Compound  Symmetry  Functional  Remark  Result
PtCa2Si3  Fmmm  r2SCAN meta-GGA  -  bulk resistivity times mean free path along the axis where the product is largest 49.9 ×10⁻¹⁶ Ω m²
Pd2Se3  Cmcm  r2SCAN+rVV10  -  electron band mass 0.56 m₀
Al2GaSc3  P4/mmm  r2SCAN meta-GGA  -  scandium 3d occupation number per atom 2.0; normalized first moment of the occupied Sc 3d projected density of states about E_F -1.95 eV; gallium 4s occupation number per atom 1.2; normalized first moment of the occupied Ga 4s projected density of states about E_F -6.87 eV; gallium 4p occupation number per atom 2.4; normalized first moment of the occupied Ga 4p projected density of states about E_F -2.77 eV
BaAgCuS2  Cmme  r2SCAN meta-GGA  -  S quadrupolar coupling constant C_Q (absolute value) 6.27 MHz; highest nuclear quadrupole resonance frequency of sulfur 3.25 MHz
Li3SmHo2S6  C2/m  HSE06 hybrid DFT  4f levels left out  calculated minimum direct band gap 3.32 eV
ScPt2Al2  P21/m  r2SCAN meta-GGA  -  bare plasma frequency ω_pl 3.14 eV; RMS Fermi velocity 4.81 ×10⁵ m/s; ρλ 25.9 ×10⁻¹⁶ Ω m²; min. plasma freq. 1.91 eV; largest principal plasma frequency 4.10 eV; ρλ product along the best axis 15.4 ×10⁻¹⁶ Ω m²
In4Ir2Sc3  P-6  r2SCAN meta-GGA  -  NN Ir–In separation 2.73 Å; NN Sc–Ir separation 2.76 Å; nearest-neighbour In–In distance 2.85 Å
C10H14N2O2S  P-1  r2SCAN+rVV10  -  G 3.6 GPa; modulus of elasticity 9.7 GPa; transverse contraction ratio 0.36; mass per unit volume 1.37 g/cm³; bulk modulus under hydrostatic loading 11.0 GPa; universal anisotropic index 2.6
RhCu2F6  Pnnm  r2SCAN meta-GGA  -  volume dependence of the magnetic moment, ∂ln m/∂ln V -0.25; bulk modulus under hydrostatic loading 36.9 GPa
Ni2SrGe  P6_3/mmc  r2SCAN meta-GGA  -  energy width ΔE of the hyperbolic window 0.88 eV; avg. Im ε_inter for λ from 800 to 2500 nm 7.4
Pb2O3  Cmcm  r2SCAN+rVV10  -  Pugh's ratio B/G 2.27; longitudinal speed of sound 3.62 km/s; transverse speed of sound 1.91 km/s; average elastic wave velocity v_m 2.13 km/s; Debye temperature T_D 257 K; minimum lattice thermal conductivity 0.68 W/mK
Pr2Zn5Pb  Cmcm  r2SCAN meta-GGA  -  stiffness matrix element C44 32.7 GPa; stiffness matrix element C55 57.8 GPa; stiffness matrix element C66 41.5 GPa
ordered BaAu2In0.5Al1.5  P-4m2  r2SCAN meta-GGA  -  Im ε_inter at ħω = 0.5 eV 84; Im ε_inter at ħω = 0.75 eV 44; Im ε_inter at ħω = 1 eV 35; Im ε_inter at ħω = 1.25 eV 34; Im ε_inter at ħω = 1.5 eV 28; Im ε_inter at ħω = 2 eV 17
GaAg2Ba4  R-3m  r2SCAN meta-GGA  -  saturation magnetisation μ_0M_s 0.016 T; spin polarization at the Fermi level -7 %
Sr2LaAu2  P4/mbm  r2SCAN meta-GGA  -  ΔH_f -0.65 eV atom⁻¹
AlNaCs2Br6  P-3m1  r2SCAN+rVV10  -  volume 32.6 Å³ per atom